DFT results

a Ga dangling bond (backed by three N) near the interface of Al2O3 on Al0.25Ga0.75N(0001) (0.9 Å into the Al0.25Ga0.75N from interface 1, the Ga face, (0001), of Al0.25Ga0.75N against Al2O3, total charge 0, reaction: Ga-H + H′2 → Ga-H′ + HH′) was studied in r2SCAN + harmonic transition-state theory (remark: one path at one site in one model; only H's modes are counted; no tunnelling; not checked against measurements), where its forward H/D kinetic isotope effect at 125 °C equals 2.4, its forward H/D kinetic isotope effect at 400 °C equals 2.0, its factor by which the reverse reaction is faster with hydrogen than with deuterium at 125 °C equals 2.3 and its factor by which the reverse reaction is faster with hydrogen than with deuterium at 400 °C equals 2.0.
a Ge dangling bond (backed by three Ge) near the interface of GeO2 on Ge(001) (0.9 Å into the Ge from interface 1, total charge 0, reaction: Ge• + HF → Ge-F + H) was studied in r2SCAN + harmonic transition-state theory (remark: one path at one site in one model; a route with other bond changes is lower; may include a change elsewhere in the stack; only H's modes are counted; no tunnelling; not checked against measurements), where its forward H/D kinetic isotope effect at 125 °C equals 6.5 and its forward H/D kinetic isotope effect at 400 °C equals 2.8.
a near-interface N dangling bond back-bonded to three Ga atoms in SiO2/GaN(1-100) (0.7 Å into the GaN from interface 2, total charge 0, reaction: N• + H2 → N-H + H) was studied in r2SCAN + harmonic transition-state theory (remark: one path at one site in one model; only H's modes are counted; no tunnelling; not checked against measurements), where its forward H/D kinetic isotope effect at 125 °C equals 2.5, its forward H/D kinetic isotope effect at 400 °C equals 2.1, its factor by which the reverse reaction is faster with hydrogen than with deuterium at 125 °C equals 2.0 and its factor by which the reverse reaction is faster with hydrogen than with deuterium at 400 °C equals 1.7.
Within r2SCAN + harmonic transition-state theory, an N dangling bond (backed by two Si) near the interface of nitrided SiO2 on Si0.75Ge0.25(110) strained to Si (0.3 Å into the amorphous SiO2 from interface 2, total charge 0, reaction: N-H → bare N + H in a nearby bond) (remark: one path at one site in one model; the bonds that change differ from those named; only H's modes are counted; no tunnelling; not checked against measurements) is found to have a forward H/D kinetic isotope effect at 125 °C of 4.6, a forward H/D kinetic isotope effect at 400 °C of 2.6, a factor by which the reverse reaction is faster with hydrogen than with deuterium at 125 °C of 2.1 and a factor by which the reverse reaction is faster with hydrogen than with deuterium at 400 °C of 1.7.
Within r2SCAN + harmonic transition-state theory, a vacant O site near the boundary between HfO2/SiO2 and a Si0.75Ge0.25(001) layer constrained to the in-plane Si lattice constant (1.2 Å into the amorphous SiO2 from interface 1, the upper (001) face of Si0.75Ge0.25 against SiO2, total charge 0, reaction: Si-Si + H2 → Si-H + H-Si) (remark: one path at one site in one model; only H's modes are counted; no tunnelling; not checked against measurements) is found to have a forward H/D kinetic isotope effect at 125 °C of 2.5, a forward H/D kinetic isotope effect at 400 °C of 2.1, a factor by which the reverse reaction is faster with hydrogen than with deuterium at 125 °C of 2.9 and a factor by which the reverse reaction is faster with hydrogen than with deuterium at 400 °C of 2.0.
Within r2SCAN + harmonic transition-state theory, an O vacancy near the interface of amorphous SiO2 on amorphous InGaZnO4 (0.1 Å into the amorphous SiO2 from interface 2, total charge 0, reaction: the O vacancy + H2 → 2 H on its cations) (remark: one path at one site in one model; only H's modes are counted; no tunnelling; not checked against measurements) is found to have a forward H/D kinetic isotope effect at 125 °C of 1.7, a forward H/D kinetic isotope effect at 400 °C of 1.6, a factor by which the reverse reaction is faster with hydrogen than with deuterium at 125 °C of 1.1 and a factor by which the reverse reaction is faster with hydrogen than with deuterium at 400 °C of 1.1.
Within r2SCAN + harmonic transition-state theory, a near-interface Si dangling bond with three C back-bonds at nitrided SiO2 on polar-face 4H-SiC (0.7 Å into the 4H-SiC from interface 1, the Si face, (0001), of 4H-SiC against nitrided SiO2, total charge 0, reaction: Si• + HF → Si-F + H) (remark: one path at one site in one model; the reactants have a lower arrangement; only H's modes are counted; no tunnelling; not checked against measurements) is found to have a forward H/D kinetic isotope effect at 125 °C of 5.0 and a forward H/D kinetic isotope effect at 400 °C of 2.7.
Within r2SCAN + harmonic transition-state theory, an N DB with two Si back bonds near the Si3N4/GaN interfaces on the polar faces (2.4 Å into the amorphous Si3N4 from interface 2, the N face, (000-1), of GaN against Si3N4, total charge 0, reaction: N• + H2 → N-H + H) (remark: one path at one site in one model; the released atom ends up bonded, not free; only H's modes are counted; no tunnelling; not checked against measurements) is found to have a forward H/D kinetic isotope effect at 125 °C of 4.1 and a forward H/D kinetic isotope effect at 400 °C of 2.6.